harmonic transition-state theory on r2SCAN+rVV10//rev-vdW-DF2 predicts that the reaction Rh(C2H4)2(Cp)* → Rh(cyclo[CCHCHCHCH])(C2H4)2* + H* on Rh(111) precovered with 10.2 O per nm² (1.57 nm² cell) (remark: the same calculation in rev-vdW-DF2 missed its lab check on clean surfaces' barriers; any barrier to entering the layer is left out; the slab's lower magnetic state isn't used; may be too fast, as any rise to the separated fragments isn't counted) has a log10(sr) at 300 °C, with sr the reactive sticking coefficient without blocking by the layer of 0.0. harmonic transition-state theory on r2SCAN+rVV10//rev-vdW-DF2 gives HCOOH(ad) → CHOH(ad) + O(ad) on EtCp/Ru(0001) (EtCp precoverage 1.9 × 10¹⁴ cm⁻²) (1.59 nm² cell) (remark: the same calculation in rev-vdW-DF2 missed its lab check on clean surfaces' barriers; any barrier to entering the layer is left out) a log10(sr) at 300 °C, with sr the reactive sticking coefficient without blocking by the layer of -2.8. harmonic transition-state theory on r2SCAN+rVV10//rev-vdW-DF2 predicts that MoO2Br2* → MoOBr2* + O* on Mo(110) precovered with 6.2 O/nm² (1.12 nm² cell) (remark: the same calculation in rev-vdW-DF2 missed its lab check on clean surfaces' barriers; the layer rearranges into a higher form than its reference, and a lower one may exist; may be too fast, as any rise to the separated fragments isn't counted) has a log10(sr) at 300 °C, with sr the reactive sticking coefficient without blocking by the layer of 0.0. harmonic transition-state theory on r2SCAN+rVV10//rev-vdW-DF2 predicts that the reaction H2* → 2 H* on Si-terminated tetragonal MoSi2(112) precovered with 16.9 F per nm² (1.24 nm² cell) (remark: the same calculation in rev-vdW-DF2 missed its lab check on clean surfaces' barriers; the barrier may be too high, as the path starts above the reactants' lowest state; the surface itself rearranges; the layer rearranges into a higher form than its reference, and a lower one may exist; may include a further rebuilding of the surface; the saddle is mainly another motion than the bond's breaking) has a log10(sr) at 300 °C, with sr the reactive sticking coefficient without blocking by the layer of -12.3.